DFT results

Rh(hfac)(CO)2(g) + H2O2(g) → Rh(OOH)(CO)2(g) + Hhfac(g), Hhfac: hexafluoroacetylacetone (enol), hfac: hexafluoroacetylacetonate by ωB97X-D3(BJ) -> ΔS_rxn at 298 K and 1 bar 31.6 J/(mol K), zero-point energy difference (products minus reactants) 3.0 kJ/mol